Calculated properties

the initially bare TiO2-terminated tetragonal SrTiO3(001) surface with 2 Br in place of each of 2.5 O per nm² (surface unit cell of 1.21 nm²) was studied in r²SCAN+rVV10 (remark: a rebuilt layer, which a real surface needn't reach; from a provisional projection), where its mean ICOHP of the intact back bonds to O before the modification (surface Ti bonded to 1 Br of the added atoms) equals -4.82 eV and its mean ICOHP of the intact back bonds to O after the modification (surface Ti bonded to 1 Br of the added atoms) equals -4.68 eV.
Within r²SCAN+rVV10, initially bare a-InGaZnO4 after replacement of 7.7 O/nm² with Cl (2 Cl per O replaced) (surface unit cell of 1.16 nm²) (remark: a rebuilt layer, which a real surface needn't reach; from a provisional projection; one patch of a glass that a learned potential made) is found to have a mean ICOHP of the intact back bonds to O before the modification (lifted surface Zn bonded to 3 Cl of the added atoms) of -2.26 eV and a mean ICOHP of the intact back bonds to O after the modification (lifted surface Zn bonded to 3 Cl of the added atoms) of -2.01 eV.